DFT results

H transfer from adsorbed Mo(N(CH3)2)4 to the surface to form Mo(CH3NCH2)(N(CH3)2)3* + H* on Mo(110) already covered with 11.4 O atoms/nm², simulation cell of 1.75 nm² in the surface plane; RPBE//rev-vdW-DF2 (remark: the layer has a lower arrangement that the search missed; any barrier to entering the layer is left out); apparent activation barrier, referenced to the gas-phase reactant 1.26 eV
the reaction Ru(C6H6)(chd)* → Ru(C6H6)* + chd* on Ru(0001) precovered with 5.0 O per nm², 1.59 nm² cell, chd: 1,3-cyclohexadiene; rev-vdW-DF2 (remark: this method missed its lab check on clean surfaces' barriers; the path may rise further; any barrier to entering the layer is left out; only an estimate, as no saddle converged); apparent activation barrier, referenced to the gas-phase reactant -0.48 eV